We ran r²SCAN with spin–orbit coupling on CuScAs2O7 (C2) (remark: The undoped crystal's own electrons and holes change the coefficient by 10 μV/K or more up to 10¹⁹ per cm³ at 600 K and up to 10²⁰ at 900 K, and the second set's often at heavier doping and lower temperature too. Those values, of which some even have their sign reversed, hang on the gap, and on giving electrons and holes the same relaxation time. r2SCAN usually makes a gap too narrow. HSE06 gives these bands a gap of 2.11 eV; The holes are so heavy that they may hop rather than move in bands, which the calculation assumes) and found that its undoped conductivity over relaxation time (600 K) is 0.061 ×10¹⁸ per Ω m s and its undoped conductivity over relaxation time (900 K) is 0.60 ×10¹⁸ per Ω m s.
We ran r²SCAN with spin–orbit coupling on BaCaPb (No. 62) (remark: The undoped crystal's own electrons and holes change the coefficient by 10 μV/K or more up to 10¹⁹ per cm³ at 600 K and up to 10²⁰ at 900 K, and the second set's often at heavier doping and lower temperature too. Those values, of which some even have their sign reversed, hang on the gap, and on giving electrons and holes the same relaxation time. r2SCAN usually makes a gap too narrow. HSE06 gives these bands a gap of 0.38 eV) and found that its undoped conductivity over relaxation time (c, 300 K) is 0.0024 ×10¹⁸ per Ω m s, its undoped conductivity over relaxation time (c, 600 K) is 0.13 ×10¹⁸ per Ω m s and its undoped conductivity over relaxation time (c, 900 K) is 0.54 ×10¹⁸ per Ω m s.
When KPrTe2 (R-3m) is calculated with hybrid DFT (HSE06), the undoped conductivity over relaxation time (900 K) is 9.7e-05 ×10¹⁸ per Ω m s.
We ran r²SCAN with spin–orbit coupling on Ca2MgBiN (No. 123) (remark: The undoped crystal's own electrons and holes change the coefficient by 10 μV/K or more up to 10²⁰ per cm³ at 300 K, up to 10²⁰ at 600 K and up to 10²⁰ at 900 K, and the second set's often at heavier doping and lower temperature too. Those values hang on the overlap, and on giving electrons and holes the same relaxation time. r2SCAN can close a real gap. HSE06 gives these bands no gap) and found that its undoped conductivity over relaxation time (300 K) is 6.1 ×10¹⁸ per Ω m s, its undoped conductivity over relaxation time (600 K) is 7.9 ×10¹⁸ per Ω m s and its undoped conductivity over relaxation time (900 K) is 10 ×10¹⁸ per Ω m s.